Calculated properties

r2SCAN+rVV10 run on Pca2_1 ZrO2 (001) slab in vacuum (6 cation layers), polar direction c, 1×2 lateral cell, positive face capped with 2 OH⁻ and negative face with 2 H⁺, 2 La atoms on the Zr sublattice and 1 vacant O site per 53 Å² cell, dopants confined to the outermost cation layer of the positive-polarity face (remark: not checked against measurements) finished: effective coordination number averaged over La sites = 6.1, mean distance from La to its bonded neighbours = 2.460 angstrom, average q_Bader(La) = 2.17 e, minimum La–La separation = 3.71 angstrom, d_min(La–V_O) = 2.25 angstrom, mean per-bond change in bond vector at large distances from the dopants = 0.02 angstrom